| Formula | Space group | Functional | Remark | Excess enthalpy over a mechanical mixture of Fm3̄m ZnO₂ and Fm3̄m ZnSe₂ [meV/atom] |
|---|---|---|---|---|
| Zn₂SeO₃ | Pn3̄m, No. 224 | DFT-LDA | doubtful: the cell and its end members may not have kept one structure | 211.0 |